First-principles data

We ran PBE on Ti2GeO6 (C222) (remark: doubtful) and found that its electron band mass is 1.59 m_e.

When the (10-10) trigonal V2Tl4O7 surface (P-3m1) (5.3 Å film) is calculated with r2SCAN, the ionization potential is 6.12 eV.